{"formula": "Ba6RhN2Br3", "sg": "C2/m", "xc": "r2SCAN+rVV10", "field gradient Vzz (Rh) [×10²¹ V/m²]": -2.22, "field gradient's asymmetry (Rh)": 0.01, "field gradient Vzz (N) [×10²¹ V/m²]": 0.94, "field gradient's asymmetry (N)": 0.02, "quadrupole coupling size (N) [MHz]": 0.465, "highest NQR line (N) [MHz]": 0.351}
{"formula": "SrAgBiS3", "sg": "P21/m", "xc": "HSE06", "theoretical band gap [eV]": 1.96}
{"formula": "Hf₆CuC₄", "sg": "#63", "xc": "r²SCAN", "states at the Fermi level [per eV per atom]": 0.31}
{"formula": "La₃Pt₂Ga₄", "sg": "#12", "xc": "r²SCAN", "mean Bader charge (La) [e]": 1.52, "mean Bader charge (Pt) [e]": -1.51, "mean Bader charge (Ga) [e]": -0.39}
{"formula": "Sr₄NiSb₃O₁₂", "sg": "#229", "xc": "r2SCAN+U", "mean Bader charge (Sr) [e]": 1.65, "mean Bader charge (Ni) [e]": 1.36, "mean Bader charge (Sb) [e]": 2.89, "mean Bader charge (O) [e]": -1.39}
{"formula": "LuCl₃", "sg": "#12", "experiment": "density 3.98 g/cm³ (monoclinic, 298 K, X-ray density)", "xc": "r2SCAN+rVV10", "energy above hull [meV/atom]": 0.0, "cohesive energy [eV/atom]": 4.75, "density [g/cm³]": 4.14}
{"formula": "PdPt₇Bi₂Sb₂", "sg": "#139", "xc": "HSE06", "theoretical band gap [eV]": 0.00}
{"formula": "Ag₂ICl₆", "sg": "#15", "xc": "r2SCAN+rVV10", "volume [Å³ per atom]": 27.8}
{"formula": "La12MgNi6", "sg": "Im-3", "xc": "r²SCAN", "permittivity at 633 nm (ε1)": -6.6, "permittivity at 633 nm (ε2)": 17}
{"formula": "YBiOSe₂", "sg": "#129", "xc": "r2SCAN shifted to the HSE06 gap+SOC", "refractive index at 589 nm (across c)": 2.52, "refractive index at 589 nm (along c)": 3.37}
{"formula": "Cs₂Cd₃Te₄", "sg": "#72", "xc": "r2SCAN+rVV10", "mean Bader basin volume (Cs) [Å³]": 40.1, "mean Bader basin volume (Cd) [Å³]": 23.6, "mean Bader basin volume (Te) [Å³]": 47.6}
{"formula": "ScMgRh₄In₂", "sg": "#123", "xc": "r²SCAN", "mean interband ε2 from 800 to 2500 nm": 29}
{"formula": "SrMgPt2Ga4", "sg": "Amm2", "xc": "r²SCAN", "reflectance (450 nm) [%]": 54, "reflectance (550 nm) [%]": 58, "reflectance (633 nm) [%]": 63, "reflectance (650 nm) [%]": 63}
{"formula": "Hf₂BiAs", "sg": "#194", "xc": "r²SCAN", "interband ε2 (3 eV)": 19, "interband ε2 (5 eV)": 10}
{"formula": "ScGa₂AlO₆", "sg": "#15", "xc": "r²SCAN", "distance to the next valence band [eV]": 0.39}
{"formula": "Sc₂Ag", "sg": "#139", "xc": "r²SCAN", "field gradient Vzz (Sc) [×10²¹ V/m²]": 0.51, "field gradient's asymmetry (Sc)": 0.00, "quadrupole coupling size (Sc) [MHz]": 2.74, "highest NQR line (Sc) [MHz]": 0.587, "field gradient Vzz (Ag) [×10²¹ V/m²]": -4.85, "field gradient's asymmetry (Ag)": 0.00}